First-principles data

When a 2D sheet of Ga2 Se1 Te1 is calculated with evGW0@r²SCAN, the computed minimum direct band gap is 3.002 eV.

When CsPbCl3 in Pm-3m (on the lattice of CsPbBr3) is calculated with HSE06@PBE, the computed minimum direct band gap is 3.218 eV.